compound & functional & remark & result \\
\hline
pseudomorphic Rh overlayer on Ni(111) & r²SCAN+rVV10 & this method missed its lab check on wetting & wetting energy per atom for monolayer 1 (relative to unstrained bulk metal, negative if wetting is favorable) 0.37 eV; incremental formation energy per atom of layer 2 vs. unstrained bulk metal 0.68 eV; incremental formation energy per atom of layer 3 vs. unstrained bulk metal 0.56 eV; change in surface energy on adding the first monolayer, relative to the bulk metal 1.14 J m-2; E$_{b}$(1 ML) = (E$_{slab}$ + N E$_{atom}$ − E$_{ML}$/slab)/N 5.42 eV; energy per atom to bury the first monolayer beneath the top substrate layer 0.16 eV \\
pseudomorphic Re overlayer on Mo(110) & PBEsol & the same calculation in r2SCAN+rVV10 missed its lab check on wetting & wetting energy per atom for monolayer 1 (relative to unstrained bulk metal, negative if wetting is favorable) 0.22 eV; incremental formation energy per atom of layer 2 vs. unstrained bulk metal 0.21 eV; incremental formation energy per atom of layer 3 vs. unstrained bulk metal 0.22 eV; change in surface energy on adding the first monolayer, relative to the bulk metal 0.51 J m-2; E$_{b}$(1 ML) = (E$_{slab}$ + N E$_{atom}$ − E$_{ML}$/slab)/N 8.57 eV; energy per atom to bury the first monolayer beneath the top substrate layer 0.08 eV \\
pseudomorphic Ta on Ir(111) & rev-vdW-DF2 & the same calculation in r2SCAN+rVV10 missed its lab check on wetting & wetting energy per atom for monolayer 1 (relative to unstrained bulk metal, negative if wetting is favorable) -0.07 eV; incremental formation energy per atom of layer 2 vs. unstrained bulk metal 0.18 eV; incremental formation energy per atom of layer 3 vs. unstrained bulk metal 0.39 eV; change in surface energy on adding the first monolayer, relative to the bulk metal -0.16 J m-2; E$_{b}$(1 ML) = (E$_{slab}$ + N E$_{atom}$ − E$_{ML}$/slab)/N 8.32 eV; energy per atom to bury the first monolayer beneath the top substrate layer -0.97 eV \\
pseudomorphic Al overlayer on Rh(100) & rev-vdW-DF2 & the same calculation in r2SCAN+rVV10 missed its lab check on wetting & wetting energy per atom for monolayer 1 (relative to unstrained bulk metal, negative if wetting is favorable) -1.38 eV; incremental formation energy per atom of layer 2 vs. unstrained bulk metal -0.16 eV; incremental formation energy per atom of layer 3 vs. unstrained bulk metal 0.01 eV; change in surface energy on adding the first monolayer, relative to the bulk metal -3.03 J m-2; E$_{b}$(1 ML) = (E$_{slab}$ + N E$_{atom}$ − E$_{ML}$/slab)/N 4.72 eV; energy per atom to bury the first monolayer beneath the top substrate layer -0.41 eV \\
coherent epitaxial Os layer on the clean WC(0001) surface with W as the outermost substrate layer & PBEsol & the same calculation in r2SCAN+rVV10 missed its lab check on wetting & wetting energy per atom for monolayer 1 (relative to unstrained bulk metal, negative if wetting is favorable) -0.06 eV; incremental formation energy per atom of layer 2 vs. unstrained bulk metal 0.58 eV; incremental formation energy per atom of layer 3 vs. unstrained bulk metal 0.16 eV; change in surface energy on adding the first monolayer, relative to the bulk metal -0.12 J m-2; E$_{b}$(1 ML) = (E$_{slab}$ + N E$_{atom}$ − E$_{ML}$/slab)/N 9.52 eV \\
pseudomorphic Ta overlayer on Au(110) & r²SCAN+rVV10 & this method missed its lab check on wetting & wetting energy per atom for monolayer 1 (relative to unstrained bulk metal, negative if wetting is favorable) 1.41 eV; incremental formation energy per atom of layer 2 vs. unstrained bulk metal 0.02 eV; incremental formation energy per atom of layer 3 vs. unstrained bulk metal 0.08 eV; change in surface energy on adding the first monolayer, relative to the bulk metal 1.90 J m-2; E$_{b}$(1 ML) = (E$_{slab}$ + N E$_{atom}$ − E$_{ML}$/slab)/N 6.89 eV; energy per atom to bury the first monolayer beneath the top substrate layer -1.24 eV \\
pseudomorphic Al overlayer on Re(0001) & rev-vdW-DF2 & the same calculation in r2SCAN+rVV10 missed its lab check on wetting & wetting energy per atom for monolayer 1 (relative to unstrained bulk metal, negative if wetting is favorable) -0.92 eV; incremental formation energy per atom of layer 2 vs. unstrained bulk metal -0.13 eV; incremental formation energy per atom of layer 3 vs. unstrained bulk metal 0.06 eV; change in surface energy on adding the first monolayer, relative to the bulk metal -2.23 J m-2; E$_{b}$(1 ML) = (E$_{slab}$ + N E$_{atom}$ − E$_{ML}$/slab)/N 4.27 eV; energy per atom to bury the first monolayer beneath the top substrate layer 0.85 eV \\
pseudomorphic Ti overlayer on Mg(0001) & r²SCAN+rVV10 & this method missed its lab check on wetting & wetting energy per atom for monolayer 1 (relative to unstrained bulk metal, negative if wetting is favorable) 1.10 eV; incremental formation energy per atom of layer 2 vs. unstrained bulk metal -0.14 eV; incremental formation energy per atom of layer 3 vs. unstrained bulk metal 0.29 eV; change in surface energy on adding the first monolayer, relative to the bulk metal 2.02 J m-2; E$_{b}$(1 ML) = (E$_{slab}$ + N E$_{atom}$ − E$_{ML}$/slab)/N 3.78 eV; energy per atom to bury the first monolayer beneath the top substrate layer -0.51 eV \\